{"compound": "Ta₂Sn₂Pb₄O₁₃", "space_group": "C222₁, no. 20", "method": "r2SCAN", "calculated bandgap energy [eV]": 2.04}
{"compound": "Tl3AsSe3", "space_group": "R3m", "method": "HSE06", "calculated bandgap energy [eV]": 1.02, "experiment": "band gap 1.3 eV"}
{"compound": "TaAlKN₃", "space_group": "Cc, no. 9", "method": "HSE06", "calculated bandgap energy [eV]": 3.48}
{"compound": "HgCs₂SiTe₄", "space_group": "C2, no. 5", "method": "an optimally tuned hybrid with spin-orbit coupling", "calculated bandgap energy [eV]": 2.32}
{"compound": "Th₁₁Cr₃Lu₆O₄₀", "space_group": "P4̄2m, no. 111", "method": "HSE06", "calculated bandgap energy [eV]": 3.40}
{"compound": "PdRhP", "space_group": "F4̄3m, no. 216", "method": "PBEsol", "calculated bandgap energy [eV]": 0.00}
{"compound": "Be₂Si₂C₃", "space_group": "I4̄m2, no. 119", "method": "HSE06", "calculated bandgap energy [eV]": 1.49}
{"compound": "Sn₅Zn₆Sb₁₂", "space_group": "I4̄3m, no. 217", "method": "r2SCAN", "calculated bandgap energy [eV]": 0.16}